Simulation summary

- BaMg2AgGe (space group I4mm): r²SCAN DOS(EF) 0.41 per eV per atom
- Hf3AlCN (space group No. 164): r²SCAN DOS(EF) 0.33 per eV per atom
- BaIrSn (space group No. 12): r²SCAN DOS(EF) 0.41 per eV per atom
- BaCoIrP2 (space group No. 119): r²SCAN DOS(EF) 0.56 per eV per atom
- Rh6In3Sn2B2 (space group P-62m): r²SCAN DOS(EF) 0.28 per eV per atom
- Sc3Ag2Ga (space group P4/mmm): r²SCAN DOS(EF) 0.61 per eV per atom
- SrPdIn2 (space group No. 63): r²SCAN DOS(EF) 0.40 per eV per atom
- Y2CoGe3 (space group Pmm2): r²SCAN DOS(EF) 0.34 per eV per atom
- Ca3Rh6Si5 (space group Pmmn): r²SCAN DOS(EF) 0.32 per eV per atom
- YMn12C6 (space group No. 166): r²SCAN DOS(EF) 0.39 per eV per atom
- Y2Mg2Ge3 (space group No. 12): r²SCAN DOS(EF) 0.36 per eV per atom
- FePdAu (space group No. 107): r²SCAN DOS(EF) 0.73 per eV per atom
- Sr2CoPdN (space group No. 123): r²SCAN DOS(EF) 0.16 per eV per atom
- YbMn4Al8 (space group No. 139): r²SCAN DOS(EF) 0.56 per eV per atom
- Pt4BiP (space group No. 12): r²SCAN DOS(EF) 0.36 per eV per atom
- Ba3La3YSe8 (space group R-3m): r2SCAN+rVV10 DOS(EF) 0.33 per eV per atom
- palladium silicide (space group No. 129): r²SCAN DOS(EF) 0.13 per eV per atom
- MnNiRhGa (space group No. 216): r²SCAN DOS(EF) 0.27 per eV per atom
- V2In (space group No. 139): r²SCAN DOS(EF) 1.11 per eV per atom
- NbWMo4 (space group No. 65): r²SCAN DOS(EF) 0.46 per eV per atom
- NbVMn (space group No. 38): r²SCAN DOS(EF) 0.79 per eV per atom
- Zr5Zn4Si4 (space group No. 87): r²SCAN DOS(EF) 0.32 per eV per atom
- Hf3TiRh2 (space group P4mm): r²SCAN DOS(EF) 0.64 per eV per atom
- Ca5Pt4Au (space group No. 123): r²SCAN DOS(EF) 0.19 per eV per atom